DFT results

According to LDA, Ni2GeSi (space group Pmc21) has a density of electronic states g(E) within roughly 0.2 eV on either side of the Fermi level of 0.274 states/eV per atom.